Simulation summary

compound  space group  case  theory  result  experiment
Chevrel-phase LaMo6Se8  -  -  DFT (r2SCAN)  ΔH_f -0.89 eV per atom  -
BaLa8CoSi6O26  P3, #143  -  r2SCAN+U, quasi-harmonic to first order  average linear thermal expansion coefficient at 300 K (r2SCAN+U) 9.0 ppm/°C; mean linear thermal expansion coefficient from 300 to 1000 K calculated with r2SCAN+U 10.0 ppm/°C; mode-averaged Gruneisen parameter ⟨γ⟩ at T = 300 K calculated with r²SCAN+U 1.46; r2SCAN+U thermal pressure coefficient at 300 K 3.21 MPa/K  -
(321) SrMg surface  Pm-3m, #221  -  r2SCAN+rVV10  surface energy 0.65 J m-2  -
PdSi15C16  Cm, #8  -  DFT (r2SCAN)  theoretical density 3.54 g cm⁻³; energy above the lowest-energy combination of other phases 182 meV/atom; energy of cohesion 6.24 eV per atom  -
BaGe3O4  P-62c  -  the study of doping limits (r2SCAN, against HSE06's band edges)  n-type doping limit below the conduction band minimum 1.22 eV; E_pin(p-type) − E_VBM 0.67 eV; lower of the n-type and p-type doping limits 0.67 eV  -
(100) Cu2HgSiTe2Se2 surface  C2, #5  -  HSE06, as a correction to r2SCAN+rVV10  ionization potential from the HSE06 hybrid functional 4.93 eV; EA (HSE06, most stable surface) 3.95 eV  -
Pd2CuAl4  P4/mmm, #123  -  DFT (r2SCAN)  shear modulus 53 GPa; Young's modulus (Y) 141 GPa  -
Ni47AuGe16  I4/mmm, #139  -  DFT (r2SCAN)  shear modulus 92 GPa; Young's modulus (Y) 241 GPa  -
monoclinic Gd2MoO6  -  -  DFT (r2SCAN)  compression modulus 119 GPa  -
(11-20) Nb2Ni3Ga surface  P63/mmc, #194  -  DFT (r2SCAN)  surface energy 2.35 J m-2  -
(100) BaSrAs3 surface  Pnna, #52  -  RPBE  E_ads(N) from RPBE 1.14 eV  -
MgZn2Se3  Cc  -  DFT (r2SCAN)  volume 23.9 Å³ per atom  -
(111) LiRuIn2 surface  Fm-3m, #225  a different cut  DFT (r2SCAN)  surface energy 0.97 J m-2  -
K2Cu2SnTe4  Fmm2, #42  neutral Te-site vacancy, Te-rich conditions  hybrid DFT (HSE06)  ΔE_f 1.17 eV  -
(100) Y4InTe3 surface  Pm-3m, #221  -  RPBE  E_ads(H) from RPBE -0.10 eV  -
Bi12GeO20  I23, #197  -  hybrid DFT (HSE06)  theoretical VBM–CBM gap 3.57 eV  optical gap 3.0 eV (absorption edge, approximate)